DFT results

Formula & Space group & Functional & Volume [Å³ per atom] \\
\hline
VPS3 & Cmc2_1 & r2SCAN & 20.3 \\
CaLaH5 & P4/mmm & r2SCAN & 11.7 \\